Simulation summary

With DFT (r2SCAN), we obtain for Ir4MnSr2Ge3 (P-4m2) an energy of formation of -0.64 eV per atom.
With DFT (r2SCAN), we obtain for Ni9Ga2Te (P4/mmm) an energy of formation of -0.16 eV per atom.
With DFT (r2SCAN), we obtain for Ag2La6N (P21/c) an energy of formation of -0.45 eV per atom.
With DFT (r2SCAN), we obtain for SnRh2Mg4Si (P-6m2) an energy of formation of -0.48 eV per atom.
With DFT (r2SCAN), we obtain for FeCu6Zn3 (P21/m) an energy of formation of -0.02 eV per atom.
With DFT (r2SCAN), we obtain for ZrK2As2O6 (P-3m1) an energy of formation of -2.21 eV per atom.
With r²SCAN+rVV10, we obtain for CdLiKSe2 (P3m1) an energy of formation of -1.19 eV per atom.
Calculations on ZrMnTe4 (P2/m) with r²SCAN+rVV10 yield an energy of formation of -0.67 eV per atom.
Calculations on HfFeAl3 (Pnma) with DFT (r2SCAN) yield an energy of formation of -0.27 eV per atom.
With r²SCAN+rVV10, we obtain for SnAgAsTe3 (P21/m) an energy of formation of -0.07 eV per atom.
Calculations on BaPdSn6 (P4/mmm) with DFT (r2SCAN) yield an energy of formation of -0.29 eV per atom.
With DFT (r2SCAN), we obtain for CuPd2Hf (I4/mmm) an energy of formation of -0.64 eV per atom.